{"formula": "Tl2PbO4", "sg": "Pnma", "case": "(001) surface", "xc": "DFT (r2SCAN)", "IP [eV]": 5.58}
{"formula": "CoAsS", "sg": "P213", "case": "(100) surface, no spin", "xc": "r2SCAN+rVV10", "IP [eV]": 5.30}